## monoclinic TbFe4As3 (C2/m, #12)
r2SCAN meta-GGA results
remark: 4f levels left out
calculated band gap Eg: 0.00 eV

## hexagonal Ca2Mo3O8 (P63mc, #186)
HSE06 hybrid DFT results
calculated band gap Eg: 2.78 eV

## monoclinic MgCdSb4 (P21, #4)
HSE06 hybrid DFT results
calculated band gap Eg: 1.41 eV

## rhombohedral Sc3InO6 (R3, #146)
HSE06 hybrid DFT results
calculated band gap Eg: 5.66 eV

## Zn6Se7 (C2/c)
r²SCAN+rVV10 results
calculated band gap Eg: 1.61 eV

## orthorhombic Si3P3H (Pnma, #62)
TASK results
calculated band gap Eg: 2.22 eV

## monoclinic YBi7Au8O24 (Pm, #6)
r2SCAN meta-GGA results
calculated band gap Eg: 1.19 eV

## ScAsS3 (R-3)
HSE06 hybrid DFT results
calculated band gap Eg: 1.45 eV